Calculated properties

PBE0-D3(BJ) gives the gas-phase reaction SnCl2(OiPr)2 → SnCl(OiPr)2 + Cl a bond dissociation enthalpy at 298 K of 355.8 kJ/mol and a reaction entropy at 298 K and 1 bar of 156 J/(mol K).

r²SCAN-D4//PBE0-D3(BJ) gives the gas-phase reaction WF6(NH3) → WF6 + NH3 (remark: this method missed its lab check) a bond dissociation enthalpy at 298 K of 47.2 kJ/mol.